{"compound": "AlGa", "space_group": "Pnma", "method": "DFT (r2SCAN)", "remark": "doubtful", "electronic density of states near the Fermi level (within about 0.2 eV) [states/eV per atom]": 0.307}
{"compound": "Ta2W2CN3", "space_group": "P4/mmm", "system": "at 8 GPa", "method": "DFT (r2SCAN)", "electronic density of states near the Fermi level (within about 0.2 eV) [states/eV per atom]": 0.499}